DFT results

orthorhombic MnAl2Ge in Cmcm, #63, (010) plane strained biaxially by +3%; PBEsol; lattice constant a: 3.939 Å; lattice constant b: 7.225 Å; lattice constant c: 8.117 Å; density: 5.220 g/cm³; mean distance to the nearest neighbour: 2.488 Å; shortest distance from Al to its first shell of neighbours: 2.641 Å